Calculated properties

Compound; Space group; Method; Result
C16H12N8Zn; C2/c; r2SCAN+rVV10; "average QTAIM atomic volume of Zn 9.0 Å3; average QTAIM atomic volume of C 9.9 Å3; average QTAIM atomic volume of N 17.3 Å3; average QTAIM atomic volume of H 6.4 Å3"
Pd5Al; P-62m; DFT (r2SCAN); "average QTAIM atomic volume of Pd 16.1 Å3; average QTAIM atomic volume of Al 7.2 Å3"
Ca3Pd3Au; Cmcm; DFT (r2SCAN); "average QTAIM atomic volume of Ca 14.4 Å3; average QTAIM atomic volume of Pd 28.1 Å3; average QTAIM atomic volume of Au 28.2 Å3"
Mg2CrB6; Pbam; DFT (r2SCAN); "average QTAIM atomic volume of Mg 4.9 Å3; average QTAIM atomic volume of Cr 9.7 Å3; average QTAIM atomic volume of B 10.5 Å3"